Simulation summary

| Crystal | Case | Method | Remark | Effective correlation energy U (charge 0) [eV] |
|---|---|---|---|---|
| interstitial H defect near the a-SiO₂/β-Ga₂O₃ interface with (2̄01) orientation | depth of 5.9 Å in amorphous SiO₂ from interface 2, 1 O neighbor(s) in charge state +1, 1 Si neighbor(s) in charge state -1 | HSE | one site in one model; includes a wider rearrangement of the stack; not converged with the cell's size; its depth differs with its charge; this method missed its lab check | -3.38 |